Calculated properties

crystal; space group; system; method; density of electronic states g(E) within roughly 0.4 eV on either side of the Fermi level [states/eV per atom]
tetragonal Ti12NiAl3 intermetallic; P4/mmm; substitutional Ge impurity at the Al site (Ge_Al) (site 2 of 2), on 1 of 6 sublattice sites; DFT-r2SCAN; 1.161
monoclinic iridium germanide IrGe4; C2/c; neutral native Ir interstitial (Ir_i), supercell of 30 atoms; DFT-PBEsol; 0.269